Calculated properties

1. one adsorbed gold atom at a step with a triangular microfacet (B type) on the (0001) surface of hafnium: transition-state theory on RPBE with PBEsol's prefactor (remark: the same calculation in r2SCAN+rVV10 missed its lab check on barriers) intralayer hop rate per path on the terrace, 25 °C 1e+09 s⁻¹, intralayer hop rate per path on the terrace, 100 °C 4.3e+09 s⁻¹, intralayer hop rate per path on the terrace, 250 °C 2.2e+10 s⁻¹, intralayer hop rate per path on the terrace, 400 °C 5.5e+10 s⁻¹
2. one adsorbed silver atom at a step with a triangular microfacet (B type) on the (111) surface of rhodium: transition-state theory on PBEsol (remark: the same calculation in r2SCAN+rVV10 missed its lab check on barriers) intralayer hop rate per path on the terrace, 25 °C 3.2e+10 s⁻¹